DFT results

According to r2SCAN, Cs2Sc18S21 (P-62m) has a theoretical density of 3.48 g/cm^3, a formation energy ΔE<sub>cp</sub> relative to the most competing phases of 31 meV per atom, a cohesive energy (E<sub>coh</sub>) of 5.40 eV atom⁻¹ and an electronic DOS g(E<sub>F</sub>) of 0.39 per eV per atom. According to LDA, CuAu<sub>2</sub>Al<sub>2</sub> (P-3m1, trigonal) has a theoretical density of 10.81 g/cm^3, a formation energy ΔE<sub>cp</sub> relative to the most competing phases of 108 meV per atom and an electronic DOS g(E<sub>F</sub>) of 0.25 per eV per atom. At the r²SCAN+rVV10 level, MgTaF7 (Imma) shows a theoretical density of 4.19 g/cm^3, a formation energy ΔE<sub>cp</sub> relative to the most competing phases of 52 meV per atom and a cohesive energy (E<sub>coh</sub>) of 5.41 eV atom⁻¹. According to r2SCAN, Mn<sub>3</sub>Zn<sub>2</sub>N (P4<sub>1</sub>32, cubic) has a theoretical density of 7.19 g/cm^3, a formation energy ΔE<sub>cp</sub> relative to the most competing phases of 30 meV per atom, a cohesive energy (E<sub>coh</sub>) of 3.19 eV atom⁻¹ and an electronic DOS g(E<sub>F</sub>) of 0.45 per eV per atom. According to r2SCAN, Zn23In2O26 (Amm2) has a theoretical density of 5.97 g/cm^3, a formation energy ΔE<sub>cp</sub> relative to the most competing phases of 88 meV per atom and a cohesive energy (E<sub>coh</sub>) of 3.78 eV atom⁻¹. At the r2SCAN level, V<sub>2</sub>W<sub>3</sub>Bi (I4/mmm, tetragonal) shows a theoretical density of 13.28 g/cm^3, a formation energy ΔE<sub>cp</sub> relative to the most competing phases of 82 meV per atom, a cohesive energy (E<sub>coh</sub>) of 5.92 eV atom⁻¹ and an electronic DOS g(E<sub>F</sub>) of 0.52 per eV per atom. According to r2SCAN, CoGa2 (Fddd) has a theoretical density of 8.31 g/cm^3, a formation energy ΔE<sub>cp</sub> relative to the most competing phases of 159 meV per atom, a cohesive energy (E<sub>coh</sub>) of 3.51 eV atom⁻¹ and an electronic DOS g(E<sub>F</sub>) of 0.15 per eV per atom. According to r2SCAN, LiBa<sub>3</sub>LaSi<sub>2</sub>N<sub>6</sub> (Cc, monoclinic) has a theoretical density of 5.07 g/cm^3 and a cohesive energy (E<sub>coh</sub>) of 4.99 eV atom⁻¹. According to r2SCAN, Ni2ZrSi (P63/mmc) has a theoretical density of 7.16 g/cm^3, a formation energy ΔE<sub>cp</sub> relative to the most competing phases of 44 meV per atom, a cohesive energy (E<sub>coh</sub>) of 5.68 eV atom⁻¹ and an electronic DOS g(E<sub>F</sub>) of 0.63 per eV per atom. According to r2SCAN, BiZr<sub>8</sub>Te<sub>15</sub> (Pm, monoclinic) has a theoretical density of 6.13 g/cm^3, a formation energy ΔE<sub>cp</sub> relative to the most competing phases of 28 meV per atom, a cohesive energy (E<sub>coh</sub>) of 4.41 eV atom⁻¹ and an electronic DOS g(E<sub>F</sub>) of 0.17 per eV per atom. At the r2SCAN level, Ba2Cu3Si (P6/mmm) shows a theoretical density of 5.45 g/cm^3, a formation energy ΔE<sub>cp</sub> relative to the most competing phases of 115 meV per atom, a cohesive energy (E<sub>coh</sub>) of 3.51 eV atom⁻¹ and an electronic DOS g(E<sub>F</sub>) of 0.53 per eV per atom. According to r2SCAN, Ba4GeO3 (Cmcm) has a theoretical density of 5.74 g/cm^3, a formation energy ΔE<sub>cp</sub> relative to the most competing phases of 26 meV per atom, a cohesive energy (E<sub>coh</sub>) of 4.79 eV atom⁻¹ and an electronic DOS g(E<sub>F</sub>) of 0.03 per eV per atom.